Formula; Symmetry; Theory; Calculated electronic band gap [eV]
Bi3 Sc1 Se6; P2_1/m, No. 11; HSE06; 1.17